Computed values

PBEsol ΔSCF on r2SCAN+rVV10 geometries gives an Al atom (bonded to 2 C and Cl, and to F of the surface) of intact adsorbed AlMe2Cl on β-phase Si3N4(0001) with F and NH densities of 6.0 and 6.0 per nm² (coverage 0.67 per nm²) (remark: not checked against measurements) a ΔEB(Al 2p3/2) relative to gaseous Me2AlCl (reference Al bound to 2 C and Cl) of -1.43 eV. ωB97M-V/C-PCM//B3LYP-D4 predicts that the aqueous cleavage of the Si-H bond of Si(SiH3)2(OH)-H (a cluster model of silicon) by OH⁻ (3 further explicit waters, etchant at 1 mol/L, an alternative to the lowest path found, associative path) (remark: this method missed its lab check; rough, as a constrained structure stands in for a saddle) has an effective activation Gibbs energy at 25 °C (maximum rise above the lowest preceding minimum, reactants included) of 48.3 kJ/mol.